Within HSE06, Ta₁₆AgAu (C2/m) (remark: doubtful: it includes the strain energy of another functional's geometry) is found to have an excess enthalpy over a mechanical mixture of I4/mmm Ta₈Au and I4/mmm Ta₈Ag of -2.252 meV/atom.